First-principles data

## the gas-phase dissociative electron attachment e⁻ + SiH2(NEtMe) → SiH2⁻ + NEtMe
r2SCAN-D4//ωB97X-D3(BJ) results
remark: not checked against measurements
thermodynamic threshold energy at 0 K: 1.69 eV

## the gas-phase dissociative electron attachment e⁻ + ReOF2 → ReF2⁻ + O
PBE0-D3(BJ)//ωB97X-D3(BJ) results
remark: not checked against measurements
thermodynamic threshold energy at 0 K: 4.84 eV

## OsO⁻ formation by electron attachment to gas-phase OsOF with loss of a neutral fluorine atom
PBE0-D3(BJ)//ωB97X-D3(BJ) results
remark: not checked against measurements
thermodynamic threshold energy at 0 K: 3.21 eV

## HfBr⁻ formation by electron attachment to gas-phase HfClBr with loss of a neutral chlorine atom
CCSD(T)//ωB97X-D3(BJ) results
remark: not checked against measurements
thermodynamic threshold energy at 0 K: 4.61 eV

## gas-phase dissociative ionization e⁻ + In(dmp) → In + dmp⁺ (rearranged) + 2 e⁻, dmp: 3-dimethylaminopropyl
ωB97M-V//ωB97X-D3(BJ) results
remark: not checked against measurements
thermodynamic threshold energy at 0 K: 7.40 eV

## dissociative attachment of a free electron to an isolated CoF molecule producing Co and F⁻
CCSD(T)//ωB97X-D3(BJ) results
remark: not checked against measurements; a ground state's spin is unsure
thermodynamic threshold energy at 0 K: 1.48 eV

## gas-phase dissociative electron attachment e⁻ + Al(iPr)Cl2 → Al(iPr)Cl + Cl⁻
r2SCAN-D4//ωB97X-D3(BJ) results
remark: not checked against measurements
thermodynamic threshold energy at 0 K: 1.41 eV

## gas-phase dissociative electron attachment e⁻ + BMe2(OSiH3) → BMe2⁻ + SiH3O
ωB97M-V//ωB97X-D3(BJ) results
remark: not checked against measurements
thermodynamic threshold energy at 0 K: 6.39 eV

## gas-phase dissociative attachment (e + Mn(O$_2$CH)$_2$ → O$_2$CH⁻ + Mn(O$_2$CH))
B2GP-PLYP-D3(BJ)//ωB97X-D3(BJ) results
remark: not checked against measurements
thermodynamic threshold energy at 0 K: 1.46 eV

## the gas-phase dissociative ionization e⁻ + Ag(N2) → Ag + N2⁺ + 2 e⁻
r2SCAN-D4//ωB97X-D3(BJ) results
remark: not checked against measurements
thermodynamic threshold energy at 0 K: 15.58 eV

## gas-phase dissociative attachment (e + Si(GeH$_3$)Cl$_3$ → GeH$_3$⁻ + SiCl$_3$)
PBE0-D3(BJ)//ωB97X-D3(BJ) results
remark: not checked against measurements
thermodynamic threshold energy at 0 K: 1.51 eV

## F⁻ formation from gaseous MoF$_2$Cl$_3$ by electron-induced ion-pair dissociation, leaving MoFCl$_3$⁺
ωB97M-V//ωB97X-D3(BJ) results
remark: not checked against measurements
thermodynamic threshold energy at 0 K: 9.19 eV

## the gas-phase dissociative electron attachment e⁻ + AlMe2(OtBu) → AlMe2 + OtBu⁻
r2SCAN-D4//ωB97X-D3(BJ) results
remark: not checked against measurements
thermodynamic threshold energy at 0 K: 3.10 eV

## the gas-phase dissociative ionization e⁻ + CH2FCH=CH2 → C2H3 + CH2F⁺ + 2 e⁻, parent molecule: 3-fluoropropene
ωB97M-V//ωB97X-D3(BJ) results
thermodynamic threshold energy at 0 K: 13.29 eV

## gas-phase dissociative ionization e⁻ + NiCl2(NHMe2) → NiCl2 + HNMe2⁺ + 2 e⁻
ωB97M-V//ωB97X-D3(BJ) results
remark: not checked against measurements
thermodynamic threshold energy at 0 K: 9.61 eV

## ionizing electron–molecule collision e + Ge(SH) → SH + Ge⁺ + 2e in the gas phase
PBE0-D3(BJ)//ωB97X-D3(BJ) results
remark: not checked against measurements
thermodynamic threshold energy at 0 K: 11.21 eV

## gas-phase dissociative electron attachment e⁻ + WCp → W + Cp⁻
PBE0-D3(BJ)//ωB97X-D3(BJ) results
remark: not checked against measurements; a ground state's spin is unsure; a structure keeps a stray imaginary mode
thermodynamic threshold energy at 0 K: 1.58 eV

## the gas-phase ion-pair formation e⁻ + SiI → Si⁺ + I⁻ + e⁻
ωB97M-V//ωB97X-D3(BJ) results
remark: not checked against measurements
thermodynamic threshold energy at 0 K: 7.96 eV

## gas-phase ion-pair formation e⁻ + GeCl2(NEt2) → GeCl2⁻ + NEt2⁺ (rearranged) + e⁻
r2SCAN-D4//ωB97X-D3(BJ) results
remark: not checked against measurements
thermodynamic threshold energy at 0 K: 4.96 eV

## MoO⁻ formation by electron attachment to gas-phase MoO$_2$ with loss of a neutral oxygen atom
B2GP-PLYP-D3(BJ)//ωB97X-D3(BJ) results
remark: not checked against measurements; a ground state's spin is unsure
thermodynamic threshold energy at 0 K: 5.59 eV

## the gas-phase dissociative ionization e⁻ + CFBr2 → CBr2⁺ + F + 2 e⁻
PBE0-D3(BJ)//ωB97X-D3(BJ) results
remark: not checked against measurements
thermodynamic threshold energy at 0 K: 13.00 eV

## gas-phase dissociative ionization e⁻ + Ga(dmae) → Ga⁺ + dmae + 2 e⁻, dmae: 2-dimethylaminoethoxo
CCSD(T)//ωB97X-D3(BJ) results
remark: not checked against measurements
thermodynamic threshold energy at 0 K: 10.53 eV

## the gas-phase dissociative electron attachment e⁻ + FeO(OH)2 → FeO(OH) + OH⁻
CCSD(T)//ωB97X-D3(BJ) results
remark: not checked against measurements; some of this molecule's thresholds have a large triples correction; a ground state's spin is unsure
thermodynamic threshold energy at 0 K: 1.17 eV

## process Hf(SiH$_3$)Cl$_3$(g) + e⁻ → Hf(SiH$_3$)Cl$_2$(g) + Cl⁺(g) + 2e⁻
ωB97M-V//ωB97X-D3(BJ) results
remark: not checked against measurements
thermodynamic threshold energy at 0 K: 18.43 eV